First-principles data

LAK on r²SCAN geometries run on melt-quenched amorphous InGaZnO4 (quench rate 270 K/ps), Ga atom (with a share of the trapped electrons; neighbours O at 1.89, 1.90 and 1.91 Å; nearest metal Ga at 2.37 Å; 2.28 Å from the defect) at interstitial H (charge -1; as a hydroxyl; nearest metals Ga at 2.3 Å, Ga at 2.6 Å, In at 2.9 Å, Ga at 2.9 Å and Zn at 3.0 Å) (remark: such values missed their lab check; a learned potential made the glass; metals trap two of the electrons, and in HSE06 such forms are almost never as stable as charge +1; includes a lasting rearrangement of the glass) finished: ⁷¹Ga C_Q = -19.4 MHz, EFG asymmetry parameter η = 0.28